We ran DFT (PBE) on tetragonal LiSrAuSbAs in #129 and found that its formation energy is -0.71 eV/atom.